Computed values

According to PBE, ordered W0.25Mo0.75N [P2/m, No. 10] (under uniaxial strain of +2% in the [010] direction) has a near-Fermi-level density of states (DOS, window half-width ≈ 0.2 eV) of 0.441 states/eV per atom, an E_strained − E_unstrained of 5.769 meV atom⁻¹ and a uniaxial stress σ (positive in tension) of 9.283 GPa.
At the HSE06@PBE level, K2As4S7 [C2/c] shows a calculated bandgap of 2.52 eV.
According to PBEsol+U, TiO2 [P3221, No. 154] (biaxial ε∥ = +2.4%, (11-20) plane) (remark: doubtful) has a hole eff. mass (directional harmonic avg.) of 1.735 m_0. Experimentally, unstrained TiO2 (anatase, I41/amd) has a hole mass of 0.8 m_e (298 K).
According to r2SCAN+rVV10, VN [P63/mmc, No. 194] (remark: doubtful) has a ⟨vF⟩ of 2.564 10⁵ m/s.
According to PBE, ordered ZrSn0.5Si0.5O4 [I-4m2, No. 119] has an effective mass of electrons of 0.72 m_0.
At the PET-OMat-S (machine-learned potential) level, Sr2ZrSnO6 [I4/m, No. 87] (biaxial ε∥ = +2%, (110) plane) shows an E_strained − E_unstrained of 10.38 meV atom⁻¹ and a mean in-plane stress σ∥ (positive = tensile) of 5.780 GPa.
According to PET-OMat-S (machine-learned potential), InGaAl4Sb6 [P3m1, No. 156] has a wavenumber of the lowest-lying optical phonon at the Brillouin zone centre (negative if imaginary) of 26.42 1/cm.
At the LDA level, NbWO4 [Cmmm, No. 65] (biaxial ε∥ = -0.8%, (100) plane) shows a longest W bond length in the first coordination shell of 2.013 Å and a lattice strain perpendicular to the (100) planes of 0.259 %.
At the GW (G0W0@PBE) level, Sc2GeSiO7 [Cm, No. 8] (biaxial ε∥ = +2.4%, (010) plane) shows a calculated direct band gap of 6.897 eV.
According to PET-OMat-S (machine-learned potential), a two-dimensional crystal of WSSe (uniaxial ΔL/L0 = +2% along the in-plane direction orthogonal to a shortest lattice vector) has an E_strained − E_unstrained of 4.229 meV atom⁻¹ and a 2D uniaxial stress σ (positive in tension) of 2.188 N/m.
According to GLLB-SC, 1T-SnS2 (biaxial ε∥ = +1.6%, (0001) plane) has an effective mass of electrons of 0.43 m_0.
At the r2SCAN level, LuYAl2O6 [P4/mmm, No. 123] shows a hole eff. mass (directional harmonic avg.) of 0.750 m_0.
At the PBE level, CuIn4 [I4/mmm] (+1.5% uniaxial strain along [100]) shows a lattice parameter c of 21.46 Å, a ρ of 7.333 g cm⁻³, an avg. NN distance rNN of 3.044 Å, a smallest first-neighbour distance of copper of 2.878 Å, a longest Cu bond length in the first coordination shell of 2.878 Å and a mean transverse normal strain of -0.583 %.
At the r2SCAN level, Mg3Cd3Zn2O8 [Pmm2] (-3% biaxial strain in the (001) plane) shows a hole eff. mass (directional harmonic avg.) of 1.777 m_0, an E_strained − E_unstrained of 18.34 meV atom⁻¹ and a mean in-plane stress σ∥ (positive = tensile) of -9.016 GPa.
At the PBE level, ordered Hf0.25Zr0.75O2 [Pm, No. 6] (biaxial ε∥ = +1.2%, (001) plane) shows a calculated bandgap of 4.25 eV.
At the PBE level, LiCo3C [Pm-3m] (on the lattice of ScCo3C) shows an avg. NN distance rNN of 2.059 Å and an average distance from the Li site to its 12 nearest neighbors of 2.689 Å.